{"compound": "zinc-blende GaAs", "system": "nitrogen-sulfur pair (N_As–S_As), charge 0, spin 1/2, about Cs symmetry, nucleus: Ga with 1 S at 2.42 Å and 3 As at 2.44 to 2.45 Å, 4.46 Å from the atom with the most spin", "method": "HSE", "remark": "this charge is never the stable one; probably depends on the cell's size", "net spin on the atom (in its Voronoi cell) [electrons]": 0.029, "net s spin on the atom (in its PAW sphere) [electrons]": 0.011, "net p spin on the atom (in its PAW sphere) [electrons]": 0.012, "net d spin on the atom (in its PAW sphere) [electrons]": 0.002}